Formula & Symmetry & Case & lab value & Method & Result \\
\hline
cadmium(II) sulfide & #186 & keeping the CdSe lattice & unstrained CdS (wurtzite, P63mc): bulk modulus = 62.7 GPa & PBE & bulk modulus 28 GPa \\
As₂Ga₃P & #8 & Cm ordering & - & r2SCAN & volume 21.9 Å³/atom \\
CoO & I-4m2 & +2.4% shear strain between [110] and [001] & - & PBE & magnetic moment 0.00 μB/atom \\
AsSb₃ & #8 & +0.5% (100) biaxial strain & - & rVV10 & volume 31.4 Å³/atom \\
Cr₂Hf₄K₂O₁₃ & #12 & - & - & r2SCAN & largest spin moment on one atom 2.060 μB \\
Mo₃Te₈W & #25 & - & - & LDA & computed smallest direct gap 0.797 eV \\
Ge₂Si & #119 & +2% (001) biaxial strain & - & r2SCAN & lattice constant a 4.030 Å; lattice constant c 16.51 Å; density 4.294 g/cm³; mean distance to the nearest neighbour 2.433 Å; shortest distance from Ge to its first shell of neighbours 2.426 Å; longest distance from Ge to its first shell of neighbours 2.463 Å \\
Cd₆S₃Se₂Te & #8 & -0.5% strain applied along the [100] axis & - & LDA & longest distance from Cd to its first shell of neighbours 2.750 Å; mean transverse strain 0.187 % \\
CdHgTe₂ & #115 & - & - & r2SCAN & lowest optical phonon at the zone centre (negative if imaginary) 22.76 cm⁻¹ \\
NiSi₄Ti₂V & #6 & - & - & PBEsol & computed band gap 0.00 eV \\
WMoS4 & P-6m2 & at 0.5 GPa & - & PBE+D3(BJ) & change in volume -0.938 % \\
Cu₂InO₄Sc & #164 & -2% (0001) biaxial strain & - & PBE & volume 13.3 Å³/atom \\